Calculated properties

PBE barriers and bonds in kinetic Monte Carlo gives Cu on Pd(100) at −2% strain, at 485 K and 10 ML/s a log10 of the islands per cm² of 12.59 and a seed left bare at 1 ML of 0.469 %. r²SCAN predicts that Li5TiN3 (C2/m) has a net magnetic moment of 0.00 μB/atom. PySCF (B3LYP, small basis) gives bis(dimethylamido)germanium(IV) dihydride (100 °C) a saddle energy on oxide of 0.20 eV, a reaction energy on oxide of -0.50 eV, a log10 of the selectivity for oxide of 9.24 and a log10 of the slower surface's coated share of -8.75. r²SCAN gives Al4 Cu1 Ti1 (#129) a formation energy of -0.37 eV/atom. r2SCAN+D4 predicts that CdBr2 (R-3m) has a volume of 29.3 Å³/atom. VASP (PBEsol with hybrid band edges) gives GaSb:Zn ([Zn] = 10^20.36 cm⁻³, growth temperature 700 °C, anion share 0.8) (remark: in holes, at the solubility limit) a log10 of the doping limit per cm³ of 20.43. r2SCAN+rVV10 gives PbVO3Br (Pca21) a density of 6.52 g/cm³, an energy above competing phases of 24 meV/atom and a cohesive energy of 5.01 eV/atom. Our DFT code (r2SCAN) predicts that Cu2O:Na ([Na] = 10^17.1 cm⁻³, growth temperature 800 °C, anion share 0.62) has an acceptor level of 0.145 eV and a log10 of the compensating charge per cm³ of 15.54. r2SCAN+rVV10 gives CdI2-type germanium ditelluride a net magnetic moment of 0.00 μB/atom. r²SCAN predicts that Ga16 Ir7 Zr6 (#225) has a volume of 16.2 Å³/atom. r2SCAN+rVV10 predicts that Br6 Gd1 La1 (#146) has an exfoliation energy of 9.4 meV/Å². r2SCAN+rVV10 gives InTe2 (R-3m) a formation energy of -0.15 eV/atom. Quantum ESPRESSO (PBE) predicts that a 4H-BN drift region 20 µm thick with a doping level of 4 × 10¹⁵ cm⁻³ has a breakdown voltage of 8170 V, a field at which electrons ionise 10⁴ times per cm of 8.97 MV/cm and a holes' ionisation threshold of 7.05 eV. PBEsol predicts that a 0.95 µm, 1×10¹⁵ cm⁻³ doped AlSb layer has an energy above the binaries of 0.0 meV per atom. r²SCAN predicts that rubidium aluminium molybdate (#164) has an electron self-trapping energy of 0.85 eV and a depth of the self-trapped electron's level of 1.99 eV. Quantum ESPRESSO (PBE, equivalent core) gives the H3C–Si–O–Si–OH dimer under +1.5% strain a Si 2p shift of the left atom of 1.25 eV and a Si 2p shift of the right atom of 1.80 eV.